Simulation summary

DFT-HSE06 gives Ag1 Br5 Rb1 Y1 (C2/c) a theoretical minimum direct band gap of 4.25 eV and a theoretical band gap with SOC of 4.21 eV.

r²SCAN+rVV10 predicts that Mg1 O8 Tc2 (P-3m1) has an absolute value of the nuclear quadrupole coupling constant of technetium of 3.24 MHz and a highest NQR transition frequency for Tc of 0.541 MHz.